Calculated properties

Compound, Symmetry, Theory, ⟨mh*⟩ [m₀]
CaLu2Te4, P2/m, "r2SCAN+rVV10, averaged at 300 K", 0.46
KMnSb, Cmcm, "r2SCAN+rVV10, averaged at 300 K", 0.58
ordered RbHg0.5Cd0.5Br3, Fm-3m, "r2SCAN+rVV10, averaged at 300 K", 0.59
PbInIBr2, P-1, "r2SCAN, averaged at 300 K", 0.87